Relaxed structures from a DFT study of a vacancy of O next to a vacancy of O in LaAlO3 (R-3c)

They can include metastable forms, forms that only their symmetry keeps from distorting, and reference structures, such as a clean host or a free molecule. Many lattices were held, and may come from another functional. Learned potentials proposed many of the starting structures, and made any amorphous part.

A supercell with the defect (32 Al, 32 La and 94 O atoms, charge +2), relaxed in r2SCAN:
158
Lattice="0 0 -13.1112 0 -12.3987 4.3704 -10.7376 6.1994 4.3704" pbc="T T T"
O -1.233 -2.148 -9.943
O -2.752 -0.014 -9.906
O -0.156 -4.664 -9.813
Al -2.675 -7.756 -8.73
Al -5.376 -3.115 -8.724
O -2.548 -6.167 -7.69
O -1.437 -3.7 -7.672
O -5.208 -1.533 -7.666
O -4.082 0.893 -7.663
O -7.925 3.128 -7.691
La -2.726 -10.784 -7.607
O -1.412 -8.594 -7.613
O -4.092 -8.393 -7.636
La -5.375 -6.2 -7.641
O -4.115 -3.993 -7.623
O -6.786 -3.724 -7.622
La -2.687 -1.547 -7.612
O -6.775 0.669 -7.644
O -1.421 0.66 -7.638
O -9.457 0.902 -7.631
La -5.374 3.099 -7.648
O -9.561 5.312 -7.592
Al -2.697 -4.644 -6.561
Al -5.367 -0.002 -6.556
Al -0.002 0.001 -6.557
Al -0.009 -9.286 -6.548
Al -8.066 4.646 -6.549
O -1.267 -10.199 -5.46
O -3.956 -9.97 -5.47
La -2.684 -7.739 -5.45
O -3.966 -5.574 -5.475
O -6.673 -5.326 -5.473
O -1.275 -5.31 -5.486
La -5.376 -3.111 -5.464
O -2.842 -3.109 -5.45
La -10.712 -3.036 -5.467
O -6.638 -0.926 -5.479
O -1.27 -0.92 -5.472
O -9.338 -0.684 -5.472
La -8.049 1.546 -5.461
O -9.309 3.714 -5.469
O -5.53 -7.773 -5.434
O -0.145 -7.762 -5.419
O -8.211 -3.125 -5.425
O -3.936 -0.636 -5.448
O -5.521 1.529 -5.447
Al -2.672 -10.841 -4.375
Al -10.682 -6.21 -4.385
Al -5.389 -6.2 -4.37
Al -2.679 -1.556 -4.364
Al -8.055 -1.549 -4.369
Al -10.733 3.107 -4.384
O -2.536 -9.283 -3.294
O -4.118 -7.084 -3.26
O -6.83 -6.818 -3.273
La -2.691 -4.659 -3.284
O -10.648 -4.626 -3.321
La -8.05 -4.625 -3.266
O -5.237 -4.627 -3.312
O -1.417 -2.452 -3.279
O -6.787 -2.423 -3.258
O -9.469 -2.178 -3.257
O -4.101 -2.173 -3.265
La -10.735 0.007 -3.267
O -7.904 0.028 -3.317
La -5.402 -0.014 -3.29
O -9.482 2.217 -3.259
O -4.113 2.238 -3.287
O -6.786 2.482 -3.266
O -10.596 4.678 -3.318
O -1.414 -6.831 -3.245
O -2.473 0.02 -3.224
Al -2.792 1.583 -2.252
Al -2.697 -7.754 -2.176
Al -5.374 -3.103 -2.186
Al -0.007 -3.114 -2.191
Al -8.055 1.553 -2.188
O -0.16 -10.872 -1.059
La -2.684 -10.842 -1.126
O -3.962 -8.683 -1.12
O -6.64 -8.415 -1.121
O -1.293 -8.442 -1.063
O -8.205 -6.222 -1.055
La -5.376 -6.203 -1.098
O -6.646 -4.019 -1.111
O -1.276 -4.046 -1.123
O -9.327 -3.774 -1.113
O -3.966 -3.788 -1.101
O -5.503 -1.572 -1.057
La -2.709 -1.592 -1.135
O -0.175 -1.583 -1.053
La -8.054 -1.547 -1.088
O -9.318 0.624 -1.115
O -3.922 0.637 -1.117
O -6.623 0.881 -1.113
La -10.736 3.087 -1.096
O -8.199 3.075 -1.061
La -5.393 3.105 -1.085
La -10.708 -6.17 -1.023
O -2.846 -6.237 -1.043
Al -5.379 -9.289 -0.018
Al -8.051 -4.646 0.001
Al -2.681 -4.649 -0.005
Al -10.733 0.003 0
Al -5.347 0.001 -0.004
Al -8.051 4.644 -0.004
O -5.215 -7.711 1.041
O -2.481 -3.001 1.033
La -8.049 -7.75 1.092
La -2.681 -7.731 1.077
O -6.778 -5.52 1.108
O -1.412 -5.521 1.107
O -9.476 -5.271 1.106
O -4.077 -5.245 1.14
La -10.734 -3.079 1.096
O -7.903 -3.076 1.061
La -5.396 -3.111 1.079
O -9.453 -0.875 1.104
O -4.02 -0.868 1.093
O -6.746 -0.637 1.119
La -8.054 1.542 1.088
O -10.582 1.567 1.053
O -5.22 1.569 1.062
O -6.785 3.765 1.106
O -9.469 4.021 1.111
O -1.371 -9.996 1.211
Al -5.368 -6.204 2.184
Al -0.001 -6.201 2.185
Al -8.046 -1.551 2.187
Al -5.375 3.101 2.188
Al -2.782 -1.629 2.261
O -3.946 -6.925 3.247
O -2.748 -9.41 3.349
O -6.639 -7.136 3.253
O -1.282 -7.118 3.257
O -9.328 -6.866 3.266
O -5.517 -4.696 3.328
La -2.687 -4.704 3.299
La -8.044 -4.646 3.277
O -9.331 -2.468 3.256
O -3.964 -2.505 3.286
O -6.633 -2.228 3.269
La -10.733 -0.013 3.27
O -8.188 -0.026 3.306
La -5.39 0.009 3.285
O -6.64 2.175 3.258
O -9.326 2.42 3.26
La -8.046 4.63 3.259
Al -10.728 -3.11 4.38
Al -8.05 1.545 4.364
La -10.703 -6.214 5.391
O -7.91 -6.182 5.432
O -10.6 -1.54 5.444
O -9.451 -3.975 5.459
La -8.049 -1.547 5.458
La -10.708 3.033 5.466
Al -8.061 -4.643 6.546
O -9.402 -5.55 7.594
